Calculated properties

monoclinic HfO2 (P21/c), interstitial F next to interstitial H by DFT-HSE06 (remark: F_i–H_i can rearrange into a lower defect; F_i(+1) can rearrange into a lower defect; F_i can rearrange into a lower defect) -> binding energy (positive if bound) for Fermi level at the host's own trapped hole's level -0.05 eV